Computed values

amorphous SiO₂ with 4.1 OH/nm², reaction O-[C3H9Si]* + Zr(NMe2)4 → O-Zr(NMe2)3* + [C3H9Si]NMe2 (Zr(NMe2)4 = tetrakis(dimethylamido)zirconium) at a full inhibitor layer of (dimethylamino)trimethylsilane (bound by SiMe3(NMe2) + H* → SiC3H9* + C2H7N; 2.8 per nm²), less one molecule per cell,, cell footprint 1.45 nm², gas pressure set to 10 Pa by transition-state theory on r2SCAN+rVV10 (remark: not checked against measurements; one patch of a glass that a learned potential made; the slab has a lower form; with estimated vibrations) => log10 of the pre-exponential factor for the reaction from the adsorbed state in s⁻¹ at 250 °C 9.9, log10[k(250 °C)/s⁻¹] for the adsorbed precursor state reacting -11.4
amorphous Si₃N₄ surface with 4.3 NH₂ nm⁻² and 4.3 NH nm⁻², reaction [C2H3O2]* + MoF6 → F* + [C2H3O2]MoF5 at a full inhibitor layer of acetic acid (bound by AcOH + NH2* → C2H3O2* + NH3; 4.3 per nm²), cell footprint 1.16 nm², gas pressure set to 10 Pa by transition-state theory on r2SCAN+rVV10 (remark: not checked against measurements; from a constrained structure, not a true saddle; its edge-sharing tetrahedra may be unusually reactive; one patch of a glass that a learned potential made; the slab has a lower form; with estimated vibrations) => log10 of the pre-exponential factor for the reaction from the adsorbed state in s⁻¹ at 400 °C 11.2, log10[k(400 °C)/s⁻¹] for the adsorbed precursor state reacting 3.4
bare TiN(100), reaction [C5H4N]* + MoO2Cl2 → Cl* + [C5H4N]MoO2Cl* at a full inhibitor layer of pyridine (bound by pyridine → C5H4N* + ½ H2; 4.5 per nm²), 1.78 nm² cell, gas at 10 Pa by transition-state theory on r2SCAN+rVV10 (remark: not checked against measurements; from a constrained structure, not a true saddle; the adsorbed precursor is ionized, so this holds only at about one per cell; the top may be a constrained point on the way into the layer; with estimated vibrations) => log10 of the pre-exponential factor for the reaction from the adsorbed state in s⁻¹ at 400 °C 11.6, log10[k(400 °C)/s⁻¹] for the adsorbed precursor state reacting -4.2
bare (0001) face of ruthenium, reaction HfCpCl3 → C5H4Cl3Hf* + H* (by C-H scission; HfCpCl3 = trichloro(cyclopentadienyl)hafnium) at a full inhibitor layer of (dimethylamino)trimethylsilane (bound by SiMe3(NMe2) → SiC5H14N* + ½ H2; 1.9 per nm²), cell footprint 1.57 nm², gas pressure set to 10 Pa by transition-state theory on r2SCAN+rVV10 (remark: not checked against measurements; from a constrained structure, not a true saddle; the inhibitors move aside, over an unknown barrier; the top may be a constrained point on the way into the layer; with estimated vibrations) => log10 of the pre-exponential factor for the reaction from the adsorbed state in s⁻¹ at 250 °C 12.1, log10[k(250 °C)/s⁻¹] for the adsorbed precursor state reacting 4.0
bare (110) face of tungsten, reaction HfCp(NMe2)3 → Hf(C5H5)(NMe2)2* + NMe2* (HfCp(NMe2)3 = (cyclopentadienyl)tris(dimethylamido)hafnium) at a full inhibitor layer of butylamine (bound by BuNH2 → C4H10N* + ½ H2; 6.1 per nm²), cell footprint 1.48 nm², gas pressure set to 10 Pa by transition-state theory on r2SCAN+rVV10 (remark: not checked against measurements; a surface atom is drawn up, over an unknown barrier; from a constrained structure, not a true saddle; with estimated vibrations) => log10 of the pre-exponential factor for the reaction from the adsorbed state in s⁻¹ at 250 °C 8.2, log10[k(250 °C)/s⁻¹] for the adsorbed precursor state reacting -93.3
bare (110) face of molybdenum, reaction [C4H9S]* + SiH3(NiPr2) → NiPr2* + [C4H9S]SiH3 (SiH3(NiPr2) = (diisopropylamino)silane) at a full inhibitor layer of butanethiol (bound by BuSH → C4H9S* + ½ H2; 5.9 per nm²), less one molecule per cell,, cell footprint 1.54 nm², gas pressure set to 10 Pa by transition-state theory on r2SCAN+rVV10 (remark: not checked against measurements; from a constrained structure, not a true saddle; with estimated vibrations) => log10 of the pre-exponential factor for the reaction from the adsorbed state in s⁻¹ at 250 °C 12.0, log10[k(250 °C)/s⁻¹] for the adsorbed precursor state reacting -25.0
amorphous HfO2 with 6.7 OH per nm², reaction O-H* + HfCp(NMe2)3 → O-Hf(C5H5)(NMe2)2* + HNMe2 (HfCp(NMe2)3 = (cyclopentadienyl)tris(dimethylamido)hafnium) at a full inhibitor layer of methanesulfonic acid (bound by MeSO3H + OH* → CH3SO3* + H2O; 4.2 per nm²), 1.19 nm² cell, gas at 10 Pa by transition-state theory on r2SCAN+rVV10 (remark: not checked against measurements; a higher saddle may lie on the way; an unconfirmed saddle; one patch of a glass that a learned potential made; with estimated vibrations) => log10 of the pre-exponential factor for the reaction from the adsorbed state in s⁻¹ at 250 °C 8.1, log10[k(250 °C)/s⁻¹] for the adsorbed precursor state reacting -16.5